First-principles data

According to optPBE-vdW, Ni2In3Sb in Fmm2 has a density of states within about 0.4 eV of the Fermi level of 0.483 states/eV per atom. At the GFN1-xTB (tight binding) level, Zr2S3 in R-3 (remark: doubtful: it relaxed to a cell whose proportions differ from the given one's by over 8%) shows a density of states within about 0.4 eV of the Fermi level of 2.628 states/eV per atom. At the PBEsol level, La3NiIn5 in P31m shows a density of states within about 0.4 eV of the Fermi level of 0.604 states/eV per atom. According to HSE06, Nb2W6Mo3 in C2/m has a density of states within about 0.4 eV of the Fermi level of 0.374 states/eV per atom. At the HSE06 level, substitutional Sb on the Si site (4-fold site) in Zr2NiSi2 in C2/m (substitution level 1/12) shows a density of states within about 0.4 eV of the Fermi level of 0.409 states/eV per atom. According to HSE06, a neutral In-on-Ag antisite in ScAg2In in Fm-3m (64-atom cell) (remark: doubtful) has a density of states within about 0.4 eV of the Fermi level of 0.317 states/eV per atom. At the PBEsol level, substitutional Si on the As site (next to 6 Hf) in HfTiAsP in P-6m2 (doped with 12.5% silicon) shows a density of states within about 0.4 eV of the Fermi level of 0.360 states/eV per atom. At the HSE06 level, Ca3Pt4Zn7 in P-1 shows a density of states within about 0.4 eV of the Fermi level of 0.320 states/eV per atom.